{"formula": "ScGe2TaO8", "sg": "I-4m2", "case": "neutral H interstitial, 24-atom cell", "xc": "PBEsol+SOC", "remark": "doubtful: differences from other cells or methods may come from unequal k-meshes, smearings or other settings", "largest spin moment on one atom [μB]": 0.535}
{"formula": "Ag2MnCr2S6", "sg": "No. 12", "case": "(010)-oriented surface, slab thickness = 15.4 Å", "xc": "HSE06 hybrid DFT", "largest spin moment on one atom [μB]": 3.564}
{"formula": "ZrTiVSe6", "sg": "Cm", "xc": "HSE03", "largest spin moment on one atom [μB]": 1.694}
{"formula": "FeNi2O4", "sg": "No. 227", "xc": "HSE06 hybrid DFT", "remark": "doubtful", "largest spin moment on one atom [μB]": 4.029}
{"formula": "Sc8Cu8PO15", "sg": "P3m1", "xc": "r2SCAN meta-GGA", "largest spin moment on one atom [μB]": 0.216}
{"formula": "CoRhF6", "sg": "No. 148", "case": "(11-20)-oriented surface, slab thickness = 5.0 Å", "xc": "r2SCAN meta-GGA", "largest spin moment on one atom [μB]": 2.968}
{"formula": "FeNi7", "sg": "No. 187", "case": "Ag-on-Ni substitution (site 1 of 4), doped with 3.57% silver", "xc": "SCAN+rVV10", "largest spin moment on one atom [μB]": 2.813}
{"formula": "V2Au3", "sg": "P4/nmm", "xc": "r2SCAN meta-GGA", "largest spin moment on one atom [μB]": 2.058}